Calculated properties

## In3Ga5P2As6 [#160]
HSE06 results
formation energy from the elements: -0.39 eV atom⁻¹

## Zr4CoPd [#123]
SevenNet-l3i5 (machine-learned potential) results
lowest zone-centre optic mode frequency (negative when imaginary): 35.59 1/cm